Calculated properties

ordered ZnS₀.₅Se₀.₅ (P4̄m2, no. 115), P4̄m2-ordered, unlike-pair fraction 67% by Stillinger-Weber (force field) => energy relative to the P-4m2 order with 33% unlike pairs 1.858 meV/atom